Simulation summary

Compound & Symmetry & Case & Theory & Remark & Solution energy (against bulk Ga and bulk Sc) [eV] \\
\hline
ScAl & Pm-3m & Ga_Sc & RPBE on r2SCAN geometries & not checked against measurements & 0.98 \\